According to r²SCAN with HSE06 band edges, substitutional Mn on the Ti site in pyrochlore Tm2Ti2O7 (remark: further charges may be stable; Its formation energy is below zero at every Fermi level, so either the crystal takes up this defect in bulk, or a competing phase that would limit it isn't listed; 4f levels left out) has a (3+/0) CTL above the VBM of 0.64 eV, a (3+/0) CTL below the CBM of 3.77 eV, a (0/−) CTL above the VBM of 3.04 eV, a (0/−) CTL below the CBM of 1.37 eV, a (−/2−) CTL above the VBM of 3.28 eV and a (−/2−) CTL below the CBM of 1.13 eV.